With r2SCAN, we obtain for Se-substituted 4H-SiC (P63mc, 2.78% of C atoms replaced, dopant density 1.3×10²¹ cm⁻³) (periodic array of neutral dopants, site beside 4 Si (hexagonal), at the undoped r2SCAN lattice, site symmetry m) (remark: not checked against measurements; another form is close in energy, and other methods may prefer it) a mean nearest-neighbour distance of selenium of 2.283 Å, a shortest nearest-neighbour bond length at the selenium atom of 2.229 Å, a longest first-neighbour distance around the selenium atom of 2.434 Å, a shift of Se away from its nominal lattice site of 0.12 Å, a mean bond distance between the atom to be replaced and its first neighbours in the perfect host crystal of 1.886 Å and an average linear lattice strain if the cell were allowed to relax of 0.665 %.